Task: estimate the rMS-RPBEl result for cesium rubidium mercury fluoride (CsRbHgF6) (space group P3m1).
Answer: average DOS within approximately ±0.4 eV of the Fermi level 0.603 states/eV per atom

Task: estimate the r²SCAN result for hafnium on the indium site (site 1 of 3) in indium gallium aluminum phosphide (In3GaAl3P7) (space group Imm2) (1 in 6) (remark: doubtful).
Answer: total spin moment per cell 0.167 μ_B and maximum site-projected spin moment 0.063 μ_B

Task: estimate the MS-B86bl result for a neutral missing zinc atom (site 2 of 3) in Au4Zn3In intermetallic (space group P4/mmm) (32-atom cell, from the pure elements) (remark: doubtful: it includes the strain energy of another functional's geometry).
Answer: formation enthalpy 0.60 eV

Task: estimate the PBEsol result for Sc3Pt2Al (space group Immm).
Answer: average DOS within approximately ±0.2 eV of the Fermi level 0.656 states/eV per atom, polycrystalline shear modulus in the Voigt-Reuss-Hill approximation 37.73 GPa, Young's modulus (Voigt–Reuss–Hill average) 102.2 GPa, ν_VRH 0.354, speed of sound (longitudinal, polycrystalline) 4.496 km/s and transverse sound velocity vt of the polycrystalline aggregate 2.137 km/s